| Compound | Space group | Theory | Calculated bandgap energy [eV] |
|---|---|---|---|
| YPdAu4 | F-43m | HSE | 0.00 |